Calculated properties

Formula & Symmetry & Functional & Result \\
\hline
Nb2Se4Te2Ti & Cm & r2SCAN+rVV10 & average Bader volume of Ti 10.9 Å^3; average Bader volume of Nb 14.2 Å^3; average Bader volume of Te 33.3 Å^3; average Bader volume of Se 27.8 Å^3 \\
YSc4Ru5 & P4/mmm & r2SCAN & mean atomic volume 17 A^3/atom \\
PSeZr & Immm & r2SCAN & electric field gradient (EFG) V_zz at selenium nuclei -2.14 ×10²¹ V/m²; EFG asymmetry (Se) 0.77 \\
B2Cl15Sc10 & P-1 & r2SCAN & mean atomic volume 21 A^3/atom \\
Cl2F4K2Rh & I4/mmm & r2SCAN & Rh local moment 0.60 μ_B; F local moment 0.06 μ_B \\
Ti4FeAl2O & P-3m1 & r2SCAN & J_s 0.12 T; spin polarization at E_F 10 % \\
Cl2F4Rb2Tc & C2/m & r2SCAN & electron effective mass for density of states calculations 26 m₀; conduction-band effective DOS at room temperature 3.2e+21 cm⁻³; gap to the next-higher conduction band in the same spin channel 0.00 eV; effective mass of a hole (m*_h) 23 m₀; m*_DOS,h 17 m₀; effective DOS N_v (T = 300 K) 1.8e+21 cm⁻³ \\
CaRhAl & Pbcm & r2SCAN & number of electrons in occupied 4d states per Rh atom 8.7; DOS-weighted average of E − E_F over occupied Rh 4d states -2.37 eV; number of electrons in occupied 3p states per Al atom 2.3; DOS-weighted average of E − E_F over occupied Al 3p states -2.93 eV \\